| formula | system | functional | remark | result |
|---|---|---|---|---|
| otherwise clean Si(001)-2×1, with one P atom just under the site | reaction GeH3* → GeH2* + H* (decomposition of an adsorbed fragment; the group's H moves to a surface Si atom that is three or more bonds from its site, and its Ge atom bonds to a surface Si atom that is two bonds from its site) at the two atoms of one dimer (Si-GeH3 and Si-H), 2.36 nm² cell | r2SCAN+rVV10 | not checked against measurements; a bare dimer is flat rather than buckled in some state | net energy change on reaction, ΔE -1.11 eV; reaction energy to the product, at the best site found -1.28 eV |
| uncovered amorphous InGaZnO4 surface | etch step (*Cl)(*O)2ZnCl → the surface without it + ZnCl2(g) (ZnCl2 leaving; once the site has reacted with 2 HCl), periodic surface cell, 1.16 nm² in area | rev-vdW-DF2//r2SCAN+rVV10 | not checked against measurements; one patch of a glass that a learned potential made; other bonds change too | reaction energy to the separated products 1.41 eV |
| Ta(110) + 3.3 Cl nm⁻² (terrace) | etch step *TaO + *Cl → TaOCl(g) (the Ta is an adatom, and takes Cl from the terrace), periodic surface cell, 1.23 nm² in area | RPBE//r2SCAN+rVV10 | not checked against measurements; its electronic state is in doubt; the open-shell product is less sure | reaction energy to the separated products 4.21 eV; desorption energy of the volatile product 3.96 eV; desorption energy of the gaseous product from its lowest adsorbed form found 4.52 eV |
| bare Cu2O(111) | ligand transfer O* + NbF5 → O-NbF4* + F*, which hands F to a top Cu atom (originally bonded to 1 O), 1.24 nm² cell | r2SCAN+rVV10 | not checked against measurements | E(product) − E(separated reactants) -1.23 eV |
| reaction Ta(CH3NCH2)(N(CH3)2)4* → Ta(N(CH3)2)4* + CH3NCH2* on Si-terminated TaSi2(10-12) | - | optB88-vdW//rev-vdW-DF2 | this method puts whole depositions too far uphill | surface reaction energy ΔE, each adsorbate in its own cell -1.31 eV |
| the reaction MoHF4* + H* → MoF4* + H2* on Mo(110) | - | r2SCAN+rVV10//rev-vdW-DF2 | this method puts whole depositions too far uphill | surface reaction energy ΔE, each adsorbate in its own cell 0.49 eV |
| reaction W(Cp)* + O* → W(cyclo[CCHCHCHCH])* + OH* on W(110) | - | RPBE//rev-vdW-DF2 | this method puts whole depositions too far uphill | surface reaction energy ΔE, each adsorbate in its own cell 1.61 eV |
| glassy HfSiO4 | reaction Hf-O + H2O → Hf-OH + H-O of one molecule with one Hf-O bond, at one 2.01 Å bond selected for a low transition-state energy, attacked Hf coordinated by 6 O, leaving O by 1 Si and 1 Hf, Hf–O–Si angle 103° | PBE0-D3(BJ) on r2SCAN+rVV10 geometries | the same calculation in r2SCAN+rVV10 missed its lab check on reaction energies; a learned potential made the glass; other bonds change too; the search is unsure in glasses with a metal; the attacked bond doesn't fully break | ΔE_r with respect to the isolated gas molecule and the empty glass host (exothermic if < 0) -1.33 eV |